Computed values

According to B3LYP-D4/C-PCM, the second transition state in the aqueous cleavage of the Si-Si bond of SiH2(SiH3)-SiH3 (a cluster model of silicon) by water (6 further explicit waters, in pure water, direct path with no adduct; at this point: H transfer) has a Si-Si distance (bond to the leaving group) of 4.084 Å and a magnitude of the imaginary frequency of 544 cm-1.

At the r2SCAN on HSE06 geometries level, the complex formed by Si-site vanadium and F at an interstitial site in 4H-SiC (4H polytype, charge -2, spin 1, on the hexagonal site of Si, about Cs symmetry, nucleus: Si with 1 F at 1.86 Å and 4 C at 1.88 to 1.95 Å, 3.08 Å from the atom with the most spin, mean of 2 alike) shows a net spin on the atom (in its Voronoi cell) of 0.012 electrons.

At the r2SCAN+rVV10 level, initially bare GaN(10-10), after replacing 2 N by 3 O at 6.1 places per nm² (0.99 nm² cell) shows a shift of the vacuum level from the unmodified surface (against the potential deep in the slab) of 2.00 eV.

At the r2SCAN on HSE06 geometries level, Cl_{O}-Ga_{Zr} in m-ZrO2 (charge -1, spin 1/2, on the O site with 3 Zr at a mean 2.09 Å, about C1 symmetry, nucleus: O with 4 Zr at 2.12 to 2.30 Å, 2.12 Å from the atom with the most spin) (remark: this charge is never the stable one; in a test radical the isotropic part was over 25% off the all-electron value) shows an isotropic ¹⁷O hyperfine coupling a of -3.23 MHz and an axial ¹⁷O hyperfine coupling b (A∥ = a + 2b) of -6.16 MHz.

At the RPBE level, a Si dangling bond (backed by two C and one O) near the interface of SiO2 on 3C-SiC(001) (0.7 Å into the 3C-SiC from interface 1, total charge 0, reaction: Si• + H2 → Si-H + H) (remark: one path at one site in one model; the same calculation in HSE06 missed its lab check) shows an energy of the initial state relative to the neutral dangling bond alone and H2 in the gas of 0.66 eV, an energy of the transition state relative to the neutral dangling bond alone and H2 in the gas of 1.51 eV and a reaction energy from separated reactants to separated products of 1.11 eV.

According to DFT (r2SCAN), an O atom (bonded to 2 In and 1 Ga; 2.99 Å from the defect) at an O vacancy holding one H (charge +1; as H on metal; the missing O was bonded to 3 In; nearest metals In at 2.2 Å, In at 2.5 Å, In at 2.6 Å, In at 2.8 Å and Ga at 3.0 Å) in non-crystalline In-Ga oxide of metal composition In:Ga = 3:1 (remark: such values missed their lab check; a learned potential made the glass) has a quadrupole coupling C_Q of ¹⁷O of 4.63 MHz and a field-gradient asymmetry η of 0.43.

At the DFT (r2SCAN) level, the point defect Re_{W} in 2H-WSe2 (No. 194) (2H polytype, at the measured lattice, charge -1) shows a Bader charge of Se (mean over 6 atoms 2.5 Å from the defect's centre) of -0.48 e, a Bader charge of W (mean over 2 atoms 3.0 Å from the defect's centre) of 1.08 e, a Bader charge of W (mean over 2 atoms 3.3 Å from the defect's centre) of 1.12 e, a Bader charge of W (mean over 2 atoms 3.6 Å from the defect's centre) of 1.06 e, a Bader charge of Se (mean over 3 atoms 4.0 Å from the defect's centre) of -0.56 e and a Bader charge of Se (mean over 2 atoms 5.5 Å from the defect's centre) of -0.56 e.

According to r2SCAN+rVV10, Al-doped m-ZrO2 (P21/c), 12.5 cat% Al, with 3.12% compensating O vacancies (clamped to the polar phase's (001) plane at 0% biaxial strain, in its own lowest orientation, one quasi-random Zr28Al4O62 cell) (remark: not checked against measurements) has a shortest edge of the pseudocubic cell of 5.015 Å, a middle edge of the pseudocubic cell of 5.229 Å and a longest edge of the pseudocubic cell of 5.277 Å.